First-principles data

FeMnNi5Pt (space group Amm2)
functional: PBEsol
magnetic moment per atom: 1.20 μB/atom

Co2Mg2Si3 (space group C2/m)
functional: BLYP
density of states within about 0.2 eV of the Fermi energy: 0.307 states/eV per atom

Al3As2InSb2 (space group P3m1)
functional: PET-MAD-S 1.6 (machine-learned potential)
remark: without LO-TO splitting
maximum zone-center phonon frequency (no LO-TO splitting): 361 cm-1

β-Ag3O4V
functional: M06-2X
computed min. direct gap: 5.513 eV

CdHgSSe (space group Ima2), +2% biaxial strain in the (001) plane
functional: r2SCAN
E(ε) − E(0): 2.577 meV atom⁻¹
avg. in-plane stress (+ = tension): 0.772 GPa

InAl3Te4 (space group P63mc)
functional: MACE-MPA-0+D3(BJ) (machine-learned potential)
enthalpy of formation: -0.28 eV per atom

Al5As3P4Sb2 (space group R3m)
functional: PET-MAD-S 1.6 (machine-learned potential)
V/N: 24.2 Å³ per atom

Rh2RuSn3U3 (space group P-6), under biaxial strain of +1% in the (0001) plane
functional: PBEsol
strain perpendicular to the (0001) plane: -1.177 %

Ag3Cd (space group P6_3/mmc)
functional: PBEsol
density of states within about 0.2 eV of the Fermi energy: 0.252 states/eV per atom

P2Se5 (space group C2/m)
functional: RPA@r2SCAN
remark: doubtful: it includes the strain energy of another functional's geometry
enthalpy of formation: 0.04 eV per atom

CdNaRbTe2 (space group P2/c)
functional: PBEsol
total-energy difference E − E(ordered I-4m2): -9.815 meV atom⁻¹

AlGaIr4Ni2 (space group P4/mmm)
functional: MACE-MPA-0 (machine-learned potential)
remark: without LO-TO splitting
maximum zone-center phonon frequency (no LO-TO splitting): 296 cm-1